First-principles data

crystal, symmetry, system, functional, result
Ti2SnBa3O9, P4/mmm, +0.5% biaxial strain parallel to (100), r2SCAN+D3(BJ)-ATM, volume 13.2 Å³/atom
TiSnS2Se2, P3m1, -, PBE+D3(BJ), density of states at the Fermi level 0.561 states/eV per atom
GeHf5N8, Pm, -, DFT (PBE), density 8.247 g/cm³; mean distance to the nearest neighbour 2.006 Å; lattice constant a 8.077 Å; lattice constant b 3.502 Å; lattice constant c 8.569 Å; β of the conventional cell 116.5 °
NiCoSi4, R-3m, -2% biaxial strain parallel to (10-10), GFN1-xTB (tight binding), "energy relative to the unstrained cell 4.239 meV/atom; mean in-plane stress, positive in tension -2.743 GPa"
Cd2SeTe, P4/mmm, -, PET-MAD-S 1.6 (machine-learned potential), volume 25.7 Å³/atom
SnGeS2, P4/mmm, -, PET-OMat-S (machine-learned potential), lowest optical phonon at the zone centre (negative if imaginary) -162.3 cm⁻¹
SnGeSi4N8, Pm, +1.5% biaxial strain parallel to (001), DFT (PBE), mean electron mass 0.40 m_e
PtSi3P2, P1, -, PET-OMat-S (machine-learned potential), energy of formation -0.42 eV/atom
CdHgZn2S4, P3m1, "-3% biaxial strain in the (0001) plane, other dimensions held", DFT (PBE), mean electron mass 0.11 m_e
Nb2SiAs, P6_3/mmc, -, DFT (r2SCAN), energy of formation -0.54 eV/atom
MoWSe2Te2, P-6m2, -1.2% biaxial strain parallel to (0001), rev-vdW-DF2, strain normal to the (0001) plane 0.591 %
Ru4NbTaTi2, Pmmm, -, DFT (PBE), lattice constant a 3.105 Å; lattice constant b 6.195 Å; lattice constant c 6.351 Å; density 10.52 g/cm³; mean distance to the nearest neighbour 2.685 Å